{"formula": "AlN (aluminum nitride)", "case": "Al-site Mg paired with a vacancy on the N sublattice (MgAl–VN), charge +1, spin 1/2, about Cs symmetry, nucleus: Al with 4 N at 1.86 to 1.92 Å, 2.97 Å from the atom with the most spin, mean of 2 alike", "xc": "PBEsol on HSE06 geometries", "remark": "rough, as it's sensitive to the k-mesh; the isotropic part lacks core polarization", "a_iso(²⁷Al) [MHz]": 10.6, "axial part b of the aluminum-27 hyperfine interaction (A∥ = A_iso + 2b) [MHz]": 0.63}